| Formula | Symmetry | System | Functional | Remark | E_f [eV/atom] |
|---|---|---|---|---|---|
| AuCu2GeTe4 | Aem2 | - | HSE06 | doubtful: it includes the strain energy of another functional's geometry | -0.15 |
| Ca3HgO | Pm-3m | - | HSE06 | - | -1.38 |
| rhombohedral Mg2Hg3Zn2Te7 | R3m, #160 | - | HSE06 | - | -0.57 |
| BaY2Se3 | P-3m1 | P3m1 order with 17% unlike pairs | LDA | doubtful: it includes the strain energy of another functional's geometry | -2.00 |
| tetragonal ErIrSi3 | I4mm, #107 | - | PBEsol | - | -0.84 |
| PdWS2Se2 | C2/m | - | rVV10 | - | -0.31 |
| orthorhombic Mn5Cu | Cmmm, #65 | - | PBEsol | - | 0.09 |
| cubic Hf4BC3 | Pm-3m, #221 | - | SevenNet-0 (machine-learned potential) | - | -0.82 |
| Al4SbAs3 | Amm2 | - | r2SCAN+D4 | - | -0.48 |
| tetragonal TaW2Mo3 | I4/mmm, #139 | - | LDA | doubtful: it includes the strain energy of another functional's geometry | -0.08 |
| orthorhombic TaTiCo10 | Pmmm, #47 | - | r²SCAN | doubtful | -0.08 |
| Fe2Pd8Ga | C2/m | - | PBEsol | - | -0.21 |